We ran LDA (VWN) on orthorhombic MgMnPt₂ (Pmmm) (external pressure of 1.5 GPa) and found that its magnetization M is 0.00 μB per atom.
When tetragonal Fe₇NiN₂ (I4/mmm) is calculated with GGA-PBEsol, the magnetization M is 1.61 μB per atom.